Formula	Symmetry	Case	Method	Remark	Result
W2TiS5Te	Cm, no. 8	-	r2SCAN+rVV10	doubtful	m_e* 1.87 m_0
Sn2H2Cl4	P2_1/c, no. 14	at 1.5 GPa	HSE06	-	calculated E_gap 4.26 eV
NaSrSb	P6_3/mmc, no. 194	uniaxially strained by +0.5% along [1-100]	TPSSh	-	atomic volume 32.2 Å³ per atom
Sc2IrCo	P4/mmm, no. 123	P4/mmm configuration, 33% heteroatomic pairs	optPBE-vdW	-	electronic DOS in a window of about ±0.4 eV centered on the Fermi energy 0.388 states/eV per atom; near-E_F spin polarization 12.95 %; largest local spin magnetic moment μ_spin 0.451 μB
AuSbO2	R-3m, no. 166	-	r2SCAN+D3(BJ)	-	electronic DOS in a window of about ±0.2 eV centered on the Fermi energy 0.954 states/eV per atom; average Fermi velocity 3.177 10⁵ m/s
CoCl2	P-3m1, no. 164	-	r2SCAN+SOC	doubtful: it includes the strain energy of another functional's geometry	relative total energy (R-3m phase taken as zero) 0.30 meV per atom
TaWZr2S8	P3m1, no. 156	-	GFN1-xTB (tight binding)	doubtful: it relaxed to a cell whose proportions differ from the given one's by over 8%	atomic volume 19.1 Å³ per atom
Sc4CoCu2Ga	R-3m, no. 166	-	GGA-PBEsol	-	atomic volume 16.4 Å³ per atom